First-principles data

Within r²SCAN ΔSCF on r²SCAN+rVV10 geometries, a surface Ga atom (bonded to 3 N, and to Cl of the adsorbate; 0.1 Å below the adsorbate-free surface's top heavy atom; Ga-N 1.82 to 1.94 Å, Ga-adsorbate Cl 2.31 Å; one of 2 alike) beside intact adsorbed Si2Cl6 on bare GaN(10-10) (coverage 1.01 per nm²) (remark: its lab check passed, but had no case like this; partly dissociated, with a bond stretched by over 18%; its calibration, in a metal, may not carry over; at best metastable, as a reacted form is lower) is found to have an E_B(Ga 2p3/2) (adsorbate-free surface E_vac = 0, calibrated to one experimental line) of 1121.82 eV. Within HSE06 ΔSCF on r²SCAN+rVV10 geometries, a surface Ga atom (bonded to 3 O, and to C of the adsorbate; 0.1 Å above the adsorbate-free surface's top heavy atom) beside reacted GaMe3 (split into C2H6Ga (on O) and CH3 (on Ga)) on bare (010) β-Ga2O3 (coverage 0.73 per nm²) (remark: its lab check passed, but had no case like this; the surface is metastable, as it has a lower form; its calibration, in a metal, may not carry over; other products may be lower) is found to have an E_B(Ga 2p3/2) (adsorbate-free surface E_vac = 0, calibrated to one experimental line) of 1122.68 eV.